Computed values

1. orthorhombic Ta<sub>2</sub>GaAl (#47), under biaxial strain of -2.25% in the (001) plane: rSCAN density of states within about 0.2 eV of the Fermi level 0.363 states/eV per atom, mean Fermi velocity 6.228 10⁵ m/s
2. rhombohedral Al<sub>4</sub>HfZrC<sub>5</sub> (#160): DFT-PBEsol volume 11.8 Å³/atom
3. cubic Ca<sub>3</sub>PbSe (#221), under an applied pressure of 1 GPa: PW91 calculated band gap 0.00 eV
4. rhombohedral MgCaO<sub>2</sub> (#166): DFT-PBEsol (remark: doubtful) mean electron effective mass 0.69 m_e
5. tetragonal WReS<sub>6</sub> (#123): DFT (r2SCAN) density of states within about 0.2 eV of the Fermi level 0.756 states/eV per atom
6. Sc2GaN3 (P3m1): AM05 calculated band gap 2.36 eV
7. tetragonal GaAl<sub>2</sub> (#139): DFT-PBE density of states within about 0.2 eV of the Fermi level 0.411 states/eV per atom
8. orthorhombic SnSi<sub>2</sub>C<sub>3</sub> (#44): r2SCAN+rVV10 calculated band gap 0.00 eV
9. rhombohedral InAlO<sub>3</sub> (#155): MACE-MPA-0 (machine-learned potential) shear modulus (Hill average) 86.38 GPa, Young's modulus (Hill average) 224.4 GPa, elastic constant C11 331.6 GPa, elastic constant C12 156.4 GPa, elastic constant C13 109.3 GPa, elastic constant C33 277.4 GPa
10. monoclinic PbCdCl<sub>4</sub> (#10): PBE0 calculated band gap 5.01 eV
11. monoclinic AuAgSn<sub>3</sub> (#5): DFT-PBEsol density of states within about 0.2 eV of the Fermi level 0.375 states/eV per atom
12. tetragonal NaLaRu<sub>2</sub>O<sub>6</sub> (#123): MACE-MPA-0 (machine-learned potential) lowest optical phonon at the zone centre (negative if imaginary) 10.08 cm⁻¹